Simulation summary

IrPd₃Si₄ (No. 6), -1.5% strain applied along the [001] axis by MACE-MPA-0 (machine-learned potential) => volume 15 Å³/atom
SrHfAg₂Sb₄ (No. 99), under 2 GPa by PBEsol => density of states within about 0.2 eV of the Fermi level 0.400 states/eV per atom
alpha-cristobalite SiO2 (P41212), -1% uniaxial strain along [001] by PBE => computed band gap 5.5 eV; vs experiment: unstrained SiO2 (α-quartz, P3121): band gap = 8.9 eV
Co₂NiAg (No. 25) by r²SCAN => net moment 1.1 μB/atom
Pb₂CoCdO₄ (No. 123) by rVV10 => density of states within about 0.2 eV of the Fermi level 0.605 states/eV per atom, spin polarisation near the Fermi level -53.04 %, largest spin moment on one atom 1.137 μB
VReS₃Se (No. 156) by LDA => computed band gap 0.0 eV
silicon disulfide (SiS₂) (No. 14), +1.5% biaxial (100) strain at constant perpendicular cell length by B3LYP => computed band gap 4.5 eV
ordered Cd₀.₅Zn₀.₅Te (No. 160) by PBEsol => volume 31 Å³/atom
Co₃Ni₅B₄ (No. 38) by PBE (remark: doubtful) => net moment 0.2 μB/atom
Fe₅Pt₃Ni₂ (No. 10) by PBE (remark: doubtful: it includes the strain energy of another functional's geometry) => energy of formation -0.1 eV/atom
MgPb (No. 123), biaxial ε_∥ = +1.2%, (001) plane by SevenNet-0 (machine-learned potential) (remark: doubtful: it relaxed to a cell whose proportions differ from the given one's by over 8%) => volume 27 Å³/atom
Pb2TiSnO6 (P4mm), +2% uniaxial strain along [110] by rVV10 (remark: doubtful) => lattice constant c 9.128 Å, density 7.862 g/cm³, mean transverse strain -1.579 %